{"compound": "intermetallic RhPt2Al4", "space_group": "C2/m", "method": "r2SCAN", "atomic volume [Å^3/atom]": 15.1}
{"compound": "intermetallic MnFe5", "space_group": "P6/mmm", "method": "r2SCAN", "remark": "doubtful: it includes the strain energy of another functional's geometry", "alloy formation energy referenced to the P6/mmm phases of iron and manganese [meV/atom]": 323.2}
{"compound": "Zr2S", "space_group": "P-3m1", "method": "r2SCAN", "bulk modulus B [GPa]": 127}
{"compound": "HfSn4SSe9", "system": "Al incorporated on the Sn sublattice (Al_Sn) (site 2 of 4) in a sheet, 12.5% Al substitution", "method": "HISS", "calculated largest E_g near the Fermi energy [eV]": 0.841, "calculated ε(lowest unoccupied) − ε(highest occupied) [eV]": 0.000}
{"compound": "Zr5P2S4", "space_group": "R-3m", "system": "Se substituting for P, 1 in 6", "method": "HSE06+D3(BJ)", "remark": "doubtful: it includes the strain energy of another functional's geometry", "substitution energy E_sub [eV]": 0.52}
{"compound": "potassium lithium hafnium selenide K2Li2HfSe4", "space_group": "C2/m", "system": "(0 1 0) slab, film thickness 8.0 Å", "method": "N12-SX", "remark": "doubtful: it includes the strain energy of another functional's geometry", "surface energy γ [J/m2]": 0.42}
{"compound": "iron antimonide FeSb2", "space_group": "Pnnm", "system": "(0 0 1) slab, film thickness 7.8 Å", "method": "LDA", "remark": "doubtful", "work function φ [eV]": 4.52}
{"compound": "K2MoO2S2 (0 0 1) surface", "space_group": "C2/c", "system": "film thickness 12.3 Å", "method": "HSE06", "calculated E_g (direct) [eV]": 3.331}
{"compound": "rubidium potassium gold arsenide RbKAuAs", "space_group": "Ama2", "system": "Cd incorporated on the Au sublattice (Cd_Au), substitution level 1/8", "method": "r2SCAN+rVV10", "remark": "doubtful", "net spin magnetization integrated over the cell [Bohr magnetons]": 0.250, "maximum atom-resolved spin moment [Bohr magnetons]": 0.013}
{"compound": "BaSr2CaO4", "space_group": "P4/mmm", "method": "LDA", "remark": "doubtful: the cell and its end members may not have kept one structure", "excess enthalpy over a mechanical mixture of Pm-3m Sr3CaO4 and Pm-3m Ba3CaO4 [meV/atom]": 41.55}
{"compound": "intermetallic RuPt", "space_group": "P4/mmm", "method": "PBEsol+DMFT", "largest long-lived d-shell local moment in the paramagnetic state [Bohr magnetons]": 0.258, "max. instantaneous d moment [Bohr magnetons]": 1.623, "QP mass enhancement": 1.204}
{"compound": "scandium sulfide Sc3S4", "space_group": "P-1", "system": "Cl incorporated on the S sublattice (Cl_S) (4-fold site), substitution level 1/16", "method": "BEEF-vdW", "density of electronic states g(E) within roughly 0.4 eV on either side of the Fermi level [states/eV per atom]": 0.380}